free-standing Hf0.5Zr0.5O2 slab (parent phase: monoclinic P21/c, orientation: (001), cation layers: 6), Hf and Zr in alternate planes, 2×1 cell, bare, doped with 1 Ce for Hf per 53 Å² cell, dopants in the outermost cation layer at the face with the lower vacuum level before doping
functional: r²SCAN on r²SCAN+rVV10 geometries
remark: the same calculation in r2SCAN+rVV10 missed its lab check
Ce segregation energy relative to the film center, negative when favorable: -1.008 eV per Ce

6-cation-layer unsupported (101) slab of anatase TiO2 (space group I41/amd), bare 2×1 supercell of 39 Å² with 1 Ce substituting for Ti, dopants in cation layer 2 from the surface
functional: r²SCAN+rVV10
remark: this method missed its lab check
Ce segregation energy relative to the film center, negative when favorable: -0.083 eV per Ce

a free-standing (100) film of 6 cation layers cut from polar orthorhombic (Pca21) ZrO2, polar axis c, 1×2 cell, bare, doped with 1 Ce for Zr per 51 Å² cell, dopants in the outermost cation layer
functional: one-shot HSE06 on r²SCAN+rVV10 orbitals and geometries
remark: the same calculation in r2SCAN+rVV10 missed its lab check; the doped film is only metastable with the dopants in the middle
Ce segregation energy relative to the film center, negative when favorable: -0.783 eV per Ce